{"formula": "FeTe (ferrous telluride)", "sg": "No. 119", "measured": "FeTe (P4/nmm): ordered moment 2 μB (for Fe, approximate value, slight excess Fe, neutron diffraction)", "xc": "r²SCAN+rVV10", "remark": "the magnetic order is undecided", "maximum local moment m_max [Bohr magnetons]": 3.24, "μ_0M_s [T]": 0.00}
{"formula": "KHgSb", "sg": "No. 194", "case": "(11-24) slab", "xc": "the study of adsorption in HSE06+D4 (starting from r²SCAN's structures)", "remark": "at this coverage", "HSE06+D4 adsorption energy of hydrogen [eV]": 0.71}
{"formula": "Mg6TiO8", "sg": "No. 225", "xc": "HSE06 with spin-orbit coupling where it matters, over all directions", "electron effective mass [m_e]": 3.97}
{"formula": "PaSc3Ru3", "sg": "No. 160", "case": "(0001) slab", "xc": "r2SCAN meta-GGA", "E_surf [J/m^2]": 1.66}